Within r²SCAN, WSnS3Se [Imm2] is found to have a DOS within ~0.4 eV of E_F of 0.310 states/eV per atom. A neutral Au vacancy (site 3 of 5) in Au12Ag3Cu [P4/mmm] (32-atom cell, from the pure elements) was studied in r²SCAN, where its formation energy equals 0.71 eV. Within r²SCAN, the (10-11) face of Li2CeN2 [P-3m1] (5.4 Å film) is found to have a valence band maximum below the vacuum level of 3.37 eV. Within r2SCAN+rVV10, BaFeTeO6 [P312] (remark: doubtful: the run may have ended in a false, metastable or unconverged electronic or spin state) is found to have a net magnetic moment μ of 0.44 μB per atom. The (10-10) face of LaPdHg [P-62m] (13.4 Å film) was studied in GGA-PBEsol, where its surface energy σ equals 1.20 J/m^2. Nb2CN [Cmc21] was studied in PBEsol+DMFT, where its maximum long-time d-shell magnetic moment in the paramagnetic phase equals 0.073 μB, its largest instantaneous d-shell magnetic moment equals 1.629 μB and its quasiparticle mass enhancement 1/Z equals 1.088. Within v2-sregTM, CaAu2In [P63/mmc] is found to have a DOS within ~0.2 eV of E_F of 0.391 states/eV per atom. Within HSE, the (100) face of ordered In0.75Ga0.25P [I-42m] (8.7 Å film) is found to have a surface energy σ of 1.03 J/m^2. A neutral Zr_Pd center in ZrCo4Pd [F-43m] (24-atom cell, from the pure elements) was studied in r²SCAN, where its formation energy equals -0.69 eV. ordered Cd0.5Hg0.5S [I-42d] was studied in r²SCAN, where its E_form equals -0.52 eV atom⁻¹. Within r²SCAN, Zr2TiN2 [C2/m] is found to have a Zr–neighbour distance averaged over the 4 closest atoms of 2.295 angstrom. Within BEEF-vdW, LaY5P6 [C2/m] is found to have a DOS within ~0.4 eV of E_F of 0.110 states/eV per atom.